First-principles data

Within DFT (LDA), AlNbCN [P3m1] is found to have a DOS near EF (about ±0.2 eV) of 0.666 states/eV per atom and a mean carrier speed at the Fermi energy of 2.288 10⁵ m/s.

The (11-20) surface of MoAlN2 [P3m1] (9.0 Å film) was studied in DFT-HSE06, where its DOS near EF (about ±0.2 eV) equals 0.202 states/eV per atom.

The (101) surface of CaSc4Zn5 [P4/mmm] (13.2 Å film) was studied in DFT (LDA), where its DOS near EF (about ±0.2 eV) equals 1.025 states/eV per atom.

Within HSEsol, the (100) surface of LaPdSb2 [P4/nmm] (4.5-Å-thick slab) is found to have a DOS near EF (about ±0.2 eV) of 0.388 states/eV per atom.

The (110) surface of NiAlS2 [I-42d] (5.5-Å-thick slab) was studied in DFT (LDA), where its DOS near EF (about ±0.2 eV) equals 0.682 states/eV per atom, its spin polarization around the Fermi energy equals -68.48 % and its maximum local spin moment equals 0.704 Bohr magnetons.

The (101) surface of Pd5AgZn4 [P4/mmm] (11.4 Å film) was studied in HSEsol, where its DOS near EF (about ±0.2 eV) equals 0.223 states/eV per atom.

Within DFT-r2SCAN, an isolated sheet of ZrSnSe4 [Pmn2_1] (1L) is found to have a DOS near EF (about ±0.2 eV) of 0.147 states/eV per atom.

Within optB88-vdW, V4W5 [C2/m] is found to have a DOS near EF (about ±0.2 eV) of 0.664 states/eV per atom.

BaCu2In [P6_3/mmc] was studied in DFT-PBEsol, where its DOS near EF (about ±0.2 eV) equals 0.573 states/eV per atom.

Within DFT (LDA), the (111) surface of Ti3Sb [Pm-3m] (4.7-Å-thick slab) is found to have a DOS near EF (about ±0.2 eV) of 1.626 states/eV per atom.

A sheet of WTe2 [Pmn21] (2 layers) was studied in DFT-r2SCAN, where its DOS near EF (about ±0.2 eV) equals 0.146 states/eV per atom.

The (001) surface of Mg8Bi [I4/mmm] (8.9-Å-thick slab) was studied in optB86b-vdW (remark: doubtful), where its DOS near EF (about ±0.2 eV) equals 0.519 states/eV per atom.